Computed values

| Formula | Space group | Theory | Remark | Ge2C–Sn2C mixing energy (I-4m2 endmembers as reference) [meV atom⁻¹] |
|---|---|---|---|---|
| tetragonal Sn3GeC2 | I-4m2 | DFT (r2SCAN) | doubtful: the cell and its end members may not have kept one structure | 15.26 |